B2 PdAl by GW (G0W0 from PBEsol) → theoretical Eg 0.00 eV
MnRu₄Pb₃ [I4/mmm, #139], biaxial ε∥ = +0.8%, (001) plane by HISS → theoretical Eg 0.00 eV
In₂Al₅As₆P [R3m, #160] by hybrid DFT (HSE06) → theoretical Eg 1.70 eV
LaYTa2O8 [C2], +2% biaxial strain in the (001) plane by DFT (r2SCAN) → theoretical Eg 4.63 eV